Simulation summary

Crystal & Symmetry & System & Theory & ⟨d(Si–Ge)⟩ (defect Si, 3 neighbors, 64-site cell, 1 k-point) [Å] & net spin magnetic moment [μ_B] \\
\hline
diamond-cubic germanium & No. 227 & Si substitutional complexed with an In substitutional, at the experimental lattice parameters, charge state -1, C_3v symmetry & r2SCAN meta-GGA & 2.381 & 0 \\